Formula & Symmetry & Case & Theory & ΔE relative to the R3m ordered structure (29% unlike pairs) [meV atom⁻¹] \\
\hline
In$_{4}$Ga$_{3}$As$_{7}$ & R3m & R3m order with 14% unlike pairs & PET-OMAD-S+D3(BJ) (machine-learned potential) & -0.277 \\